* Ga3AlP2Sb2 (space group Cm), neutral Sb vacancy (next to 2 Al and 2 Ga), 32-atom cell: DFT-r2SCAN average outward displacement of the defect's nearest neighbors -0.207 Å, displacement d_max of the most displaced host atom 0.674 Å
* cubic BaLaFe2O6 (space group Fm-3m): DFT (LDA) net magnetic moment μ 0.62 μ_B/atom